First-principles data

Within HSE06 on r2SCAN geometries, interstitial aluminum atom at the Frank partial dislocation bounding an extrinsic stacking fault in Si in Fd3̄m (Burgers vector 1/3⟨111⟩, line along ⟨110⟩, fault plane (111), core structure: 5/7 ring, with every atom fourfold, one defect per 15.4 Å of line) (remark: the same calculation in r2SCAN missed its lab check) is found to have a segregation energy from the bulk (charge state +1) to the dislocation core (charge state -1), Fermi level at mid-gap, sign chosen so that positive means attraction of 1.50 eV and a binding energy to the dislocation in charge state +1 (positive = attractive) of 1.42 eV. C on As's site at the As core of the 30° Shockley partial in GaAs in F-43m (Burgers vector 1/6⟨112⟩, line along ⟨110⟩, glide plane (111), core structure: glide set, with its core atoms paired along the line, one defect per 16.0 Å of line) was studied in HSE06 on r2SCAN geometries (remark: the same calculation in r2SCAN missed its lab check in Si; includes the potential of a charged line, which depends on the cell), where its binding energy to the dislocation in charge state -1 (positive = attractive) equals 0.55 eV. As on Si's site at the Si core of the basal 30° Shockley partial in SiC in P63mc (4H polytype, Burgers vector 1/3⟨1-100⟩, line along ⟨11-20⟩, glide plane (0001), core structure: glide set, with its core atoms paired along the line, one defect per 12.3 Å of line) was studied in r2SCAN meta-GGA (remark: this method missed its lab check in Si), where its defect–dislocation binding energy at E_F = E_V + 0.44 eV, positive for attraction equals 0.81 eV and its defect–dislocation binding energy at E_F = E_V + 2.44 eV, positive for attraction equals 0.81 eV. Hydrogen interstitial at the 90° Shockley partial in Ge in Fd3̄m (Burgers vector 1/6⟨112⟩, line along ⟨110⟩, glide plane (111), core structure: glide set, with the double-period reconstruction, one defect per 16.1 Å of line) was studied in r2SCAN meta-GGA (remark: this method missed its lab check in Si), where its defect–dislocation binding energy at E_F = E_V + 0.02 eV, positive for attraction equals 0.49 eV and its defect–dislocation binding energy at E_F = E_V + 0.24 eV, positive for attraction equals 0.66 eV. Within DFT (PBEsol), interstitial Cl at the 1/2⟨110⟩ 60° dislocation in Ir in Fm-3m (Burgers vector 1/2⟨110⟩, line along ⟨110⟩, glide plane (111), one defect per 8.1 Å of line) (remark: the same calculation in r2SCAN missed its lab check in other metals) is found to have a defect–dislocation interaction energy, with attraction counted as positive of 5.51 eV. Interstitial O at the 1/2⟨111⟩ edge dislocation in Mo in Im-3m (Burgers vector 1/2⟨111⟩, line along ⟨112⟩, glide plane (110), one defect per 7.7 Å of line) was studied in r2SCAN on PBEsol geometries (remark: this method missed its lab check in other metals), where its defect–dislocation interaction energy, with attraction counted as positive equals 2.23 eV. Within dielectric-dependent r2SCAN hybrid on r2SCAN geometries, In substituting for Ga at a mixed (a+c) threading dislocation in GaN in P6₃mc (Burgers vector 1/3⟨11-23⟩, line along [0001], glide plane (1-100), lowest core structure found, one defect per 10.4 Å of line) (remark: the same calculation in r2SCAN missed its lab check in Si; may not be converged with the cell's size) is found to have a binding energy to the dislocation in charge state 0 (positive = attractive) of 1.18 eV.